Co2NiCuAl4 (space group P4/mmm, tetragonal), neutral cobalt monovacancy (VCo), 32-atom supercell, referenced to the pure elements by BEEF-vdW (remark: doubtful: it includes the strain energy of another functional's geometry) → formation enthalpy 0.99 eV
CaMg11Pd (space group P-1, triclinic), neutral helium interstitial (He_i), 26-atom supercell, referenced to the pure elements by MACE-MPA-0 (machine-learned potential) → formation enthalpy 0.38 eV
La7In (space group Fm-3m, cubic), neutral indium-on-lanthanum antisite defect (InLa) (next to 2 In and 10 La), La-rich limit, 32-atom supercell by r²SCAN+SOC → formation enthalpy 0.49 eV
Q-phase sodium niobate, neutral oxygen monovacancy (VO) (site 1 of 4), 40-atom supercell, referenced to the pure elements by MS-PBEl (remark: doubtful: it includes the strain energy of another functional's geometry) → formation enthalpy 5.38 eV
Li3VOF5 (space group P1, triclinic), neutral lithium monovacancy (v_Li) (site 1 of 3), 30-atom supercell, referenced to the pure elements by HSE06 (remark: doubtful: it includes the strain energy of another functional's geometry) → formation enthalpy 5.29 eV
Ba2YPdO6 (space group Fm-3m, cubic), neutral native barium interstitial (Ba_i), 40-atom supercell, referenced to the pure elements by vdW-DF-cx (remark: doubtful: it includes the strain energy of another functional's geometry) → formation enthalpy 2.51 eV
Rh3Cu5 (space group R-3m, rhombohedral), neutral nitrogen interstitial (N_i), Rh-rich limit, 32-atom supercell by PET-OMAD-S (machine-learned potential) → formation enthalpy 0.50 eV
Fe2NiZnN (space group P4/mmm, tetragonal), neutral nickel-on-zinc antisite defect (NiZn), 30-atom supercell, referenced to the pure elements by r²SCAN → formation enthalpy 0.35 eV
Pb7S3Se4 (space group C2/m, monoclinic), neutral sulfur-on-selenium antisite defect (SSe) (site 2 of 2), 42-atom supercell, referenced to the pure elements by LDA (remark: doubtful: it includes the strain energy of another functional's geometry) → formation enthalpy -0.03 eV
FePtPdCu (space group I-4m2), neutral Pd-on-Pt antisite, 32-atom cell, from the pure elements by r²SCAN+rVV10 → formation enthalpy 0.34 eV
Pb2AuI7 (space group P-1), neutral I interstitial, 30-atom cell, from the pure elements by r²SCAN → formation enthalpy 0.73 eV
In2Ga4N5As (space group P3, trigonal), neutral native indium interstitial (In_i), 36-atom supercell, referenced to the pure elements by HSE06 (remark: doubtful: it includes the strain energy of another functional's geometry) → formation enthalpy 8.10 eV
Rb2Li2ZrTe4 (space group C2, monoclinic), neutral tellurium monovacancy (VTe), 36-atom supercell, referenced to the pure elements by PBEsol → formation enthalpy 3.48 eV
MgScIr4Ga2 (space group P4/mmm, tetragonal), neutral iridium-on-gallium antisite defect (IrGa) (site 1 of 2), 32-atom supercell, referenced to the pure elements by optB88-vdW (remark: doubtful: it includes the strain energy of another functional's geometry) → formation enthalpy 2.85 eV
Ga3AlSb4 (space group Pm, monoclinic), neutral antimony monovacancy (VSb) (site 2 of 4), 32-atom supercell, referenced to the pure elements by TM (remark: doubtful: it includes the strain energy of another functional's geometry) → formation enthalpy 2.96 eV
ScMoB2 (space group Amm2, orthorhombic), neutral boron monovacancy (VB) (8-fold site), 28-atom supercell, referenced to the pure elements by PBEsol → formation enthalpy 2.72 eV
Ga2Al3P3Sb2 (space group Imm2, orthorhombic), neutral gallium-on-phosphorus antisite defect (GaP) (next to 4 Al), 30-atom supercell, referenced to the pure elements by HSE06 (remark: doubtful: it includes the strain energy of another functional's geometry) → formation enthalpy 3.17 eV
MgZn3S2Se2 (space group Pm, monoclinic), neutral magnesium-on-zinc antisite defect (MgZn) (site 3 of 3), 32-atom supercell, referenced to the pure elements by PBEsol+D3(BJ) (remark: doubtful: it includes the strain energy of another functional's geometry) → formation enthalpy -1.31 eV
Ge4SSe3 (space group Pc, monoclinic), neutral germanium monovacancy (VGe) (site 2 of 4), 32-atom supercell, referenced to the pure elements by r²SCAN+rVV10 → formation enthalpy 1.27 eV
InB3P2As2 (space group Amm2, orthorhombic), neutral phosphorus-on-arsenic antisite defect (PAs), 72-atom supercell, referenced to the pure elements by PBEsol → formation enthalpy -0.56 eV
Zr2Ge (space group P31m, trigonal), neutral germanium monovacancy (VGe) (site 1 of 2), Ge-rich limit, 27-atom supercell by r²SCAN+rVV10 → formation enthalpy 3.71 eV
GaGe2Sb (space group I-42d, tetragonal), neutral germanium monovacancy (VGe), 32-atom supercell, referenced to the pure elements by PBEsol → formation enthalpy 1.18 eV
HfPt4S2Se8 (space group P-3m1), neutral S vacancy, 45-atom cell, from the pure elements by r²SCAN+D3(BJ) → formation enthalpy 2.22 eV
Pd4Bi3 (space group I4/mmm), neutral Pd vacancy (14-fold site), 35-atom cell, Pd-rich by r²SCAN → formation enthalpy 0.32 eV
calcium digermanide (space group P-3m1, trigonal), neutral germanium monovacancy (VGe) (site 3 of 4), Ge-rich limit, 36-atom supercell by PBEsol → formation enthalpy 2.13 eV
ScRuPtSn (space group I-4m2), neutral Ru-on-Sc antisite, 32-atom cell, from the pure elements by r²SCAN → formation enthalpy 3.20 eV
Ti6CuZn (space group P4/mmm), neutral N interstitial, 32-atom cell, from the pure elements by PET-OMat-S (machine-learned potential) → formation enthalpy -2.44 eV
CaPd6Cu6 (space group C2/m, monoclinic), neutral palladium monovacancy (VPd) (site 2 of 3), 26-atom supercell, referenced to the pure elements by PBEsol → formation enthalpy 1.50 eV
zircon-type scandium arsenate, neutral oxygen monovacancy (VO), 36-atom supercell, referenced to the pure elements by r²SCAN → formation enthalpy 2.57 eV
BaCu2InS4 (space group I-42m, tetragonal), neutral barium monovacancy (VBa), 32-atom supercell, referenced to the pure elements by r²SCAN+rVV10+SOC (remark: doubtful: it includes the strain energy of another functional's geometry) → formation enthalpy 7.01 eV
Au6Zn8Sn (space group R-3), neutral Zn vacancy (11-fold site), 30-atom cell, from the pure elements by r²SCAN → formation enthalpy 0.89 eV
YHfNi (space group P4/nmm, tetragonal), neutral nickel monovacancy (VNi), 24-atom supercell, referenced to the pure elements by SevenNet-l3i5 (machine-learned potential) (remark: doubtful: it relaxed to a cell whose proportions differ from the given one's by over 8%) → formation enthalpy 1.91 eV